Calculated properties

Compound	Space group	System	Method	Result
Co4EuP3	P4/mmm, #123	-	GGA-PBEsol	atomic volume 13.2 Å³/atom
calcium hafnium sulfide	R-3, #148	-	vdW-DF2	CBM effective mass 1.23 mₑ
Br3I3K2S	Fmm2, #42	+1.6% biaxial strain in the (001) plane	r2SCAN+D3(BJ)	calculated VBM–CBM gap 0.95 eV
Ag5As2CuS8	C2, #5	at 1 GPa	r²SCAN	atomic volume 21.4 Å³/atom